Simulation summary

MnWPt₁₀ (C2/m) by vdW-DF-cx (remark: not the ground state; doubtful: it includes the strain energy of another functional's geometry) => formation energy referenced to the Cmmm phases of WPt₅ and MnPt₅ -13.45 meV per atom